Simulation summary

A defect pair of a B atom occupying a C lattice site and the F interstitial in 4H-SiC (4H polytype, charge +2, on the C site with 4 Si at 1.89 Å, atom: B with 1 F at 1.41 Å and 2 Si at 1.90 Å, part of the defect) was studied in r²SCAN, where its ground-state q<sub>Bader</sub>(B) equals -0.58 e. Within HISS, As on Si's site next to interstitial Cl in diamond cubic Si (Fd-3m) (net spin 1 μB at charge +1 and 0 μB at charge 0, in a metastable form at charge +1) (remark: it has rearranged away from the named sites; one charge is never the lowest (negative U); such values missed their lab check) is found to have a 0 K emission peak width (FWHM) for capture of a CBM electron by the +1 charge state of 0.18 eV. Within r²SCAN, a free-standing 3.95 nm thick (110) film of OsSi (Pm-3m) (19-layer slab at 300 K, current in the [001] direction, from site projections within atomic spheres) is found to have a G<sub>layer</sub>/G<sub>total</sub> (ballistic, layer 1 from the top, Os/Si) of 13.1 %, a G<sub>layer</sub>/G<sub>total</sub> (ballistic, layer 2 from the top, Os/Si) of 5.7 %, a G<sub>layer</sub>/G<sub>total</sub> (ballistic, layer 3 from the top, Os/Si) of 5.0 %, a G<sub>layer</sub>/G<sub>total</sub> (ballistic, layer 4 from the top, Os/Si) of 4.0 %, a G<sub>layer</sub>/G<sub>total</sub> (ballistic, layer 5 from the top, Os/Si) of 3.9 % and a G<sub>layer</sub>/G<sub>total</sub> (ballistic, layer 6 from the top, Os/Si) of 4.1 %. An N atom (in C16H41HfN4; bonded to 2 C and Hf; N-C 1.45 to 1.46 Å, N-Hf 2.06 Å; one of 2 alike) of reacted Hf(NEt2)4 (turned into C16H41HfN4 (with H from the slab, on O)) on hydroxylated (-111) surface of monoclinic ZrO<sub>2</sub> with 4.5 bridging OH groups per nm² (adsorption density 0.56 nm⁻²) was studied in PBEsol ΔSCF on r2SCAN+rVV10 geometries (remark: its lab check passed, but had no case like this; other products may be lower), where its E<sub>B</sub>(N 1s) (adsorbate-free surface E<sub>vac</sub> = 0, calibrated to one experimental line) equals 402.07 eV.